rev-vdW-DF2 predicts that Te-for-Mo substitution in a freestanding 2H-phase MoTe2 monolayer (remark: such values missed their lab check) has a (2+/1+) double donor level above the valence band of -0.56 eV, a (2+/1+) double donor level below the conduction band of 1.67 eV, a CTL (+2/+1) w.r.t. vacuum of -5.64 eV, a (1+/0) donor level above the valence band of 0.06 eV, a (1+/0) donor level below the conduction band of 1.04 eV and a CTL (+1/0) w.r.t. vacuum of -5.02 eV. HSE predicts that oxygen interstitial defect in a-In-Ga-O, In/Ga = 3/1 (at a site where it rests at charge 0 as a peroxide ion, with O bonded to Ga at 2.03 Å, Ga at 2.03 Å, In at 2.22 Å, and O bonded to In at 2.25 Å, In at 2.29 Å) (remark: a learned potential made the glass; not checked against measurements, and a related check on crystals missed; one site in one model) has a (0/2−) transition level above the valence band of 1.57 eV.